Computed values

r²SCAN+rVV10 with HSE06 band edges predicts that Pd_i in Mg3CdTe4 in P-43m (ordered alloy, chemical potentials referenced to the elemental phases) (remark: a lower state may be missing; not checked against measurements) has an energy of defect formation with the Fermi level at the gap centre of 0.72 eV and a favoured charge state with the Fermi energy at the middle of the band gap of 0.00 e.